According to r2SCAN+rVV10, RuTl2NaCl6 [Fm-3m] has a magnetic moment at the Ru site of 0.72 Bohr magnetons.
According to r2SCAN meta-GGA, Zn2Rh3Mo [P4/mmm] has a Mo 4d PDOS per atom integrated over occupied states of 5.0, a molybdenum 4d band centre (filled states only, Fermi level at zero) of -2.78 eV, a Rh 4d PDOS per atom integrated over occupied states of 8.5, a rhodium 4d band centre (filled states only, Fermi level at zero) of -2.53 eV, a Zn 3d PDOS per atom integrated over occupied states of 10 and a zinc 3d band centre (filled states only, Fermi level at zero) of -7.00 eV.
According to r2SCAN meta-GGA, SnAlZnSc [Pmmm] has a mean Bader basin volume V_Bader of Sc of 11.8 Å3, a mean Bader basin volume V_Bader of Zn of 18.1 Å3, a mean Bader basin volume V_Bader of Al of 17.6 Å3 and a mean Bader basin volume V_Bader of Sn of 26.8 Å3.
At the r2SCAN meta-GGA level, Al2MnCr [P4mm] shows a N(EF) of 0.53 per eV per atom.
At the r2SCAN meta-GGA level, TaBaF7 [Pa-3] shows a volume per atom of 13.5 Å^3/atom.
At the r2SCAN meta-GGA level, Ru3ZrSc2 [P4/mmm] shows a λ_dip (reflectance) of 460 nm and a reflectance R(λ_dip) of 42 %.
According to r2SCAN+U, TlMo(AsO4)2 [P-1] has a μ0M of 0.062 T.
According to r2SCAN meta-GGA, GaFe7N2 [Fm-3m] has a calculated bandgap energy of 0.00 eV.